When a (0 1 0)-oriented surface of GaAlAs2 in Cm (10.0-Å-thick slab) is calculated with DFT-PBE (remark: doubtful: it includes the strain energy of another functional's geometry), the E_surf is 0.56 J/m².

We ran DFT-PBE on a neutral Te vacancy (site 2 of 4) in a sheet of Bi2Sb2SeSTe4 (20-atom cell, from the pure elements) and found that its formation energy E_f is 1.69 eV.